Computed values

Within DD-PBE0 on HSE06 geometries, the Bi(Si)–Te(Si) center in diamond cubic Si in Fd3̄m (charge 0, spin 1/2, about C3v symmetry, nucleus: Te with 3 Si at 2.57 to 2.58 Å and 1 Bi at 3.21 Å, part of the defect, 2.57 Å from the atom with the most spin) (remark: probably depends on the cell's size; the isotropic part lacks core polarization) is found to have an A_iso(¹²⁵Te) of -1779 MHz and an anisotropic ¹²⁵Te hyperfine constant b (A∥ = a + 2b) of -46.0 MHz.
The Te(P)–Hᵢ center in zinc-blende GaP (charge +1, spin 1/2, about Cs symmetry, nucleus: Te with 4 Ga at 2.62 to 2.66 Å and 1 H at 2.64 Å, part of the defect, 5.98 Å from the atom with the most spin) was studied in hybrid DFT (HSE06) (remark: this charge is never the stable one; the isotropic part lacks core polarization; in a test radical the isotropic part was over 25% off the all-electron value), where its A_iso(¹²⁵Te) equals 10.2 MHz and its anisotropic ¹²⁵Te hyperfine constant b (A∥ = a + 2b) equals -6.00 MHz.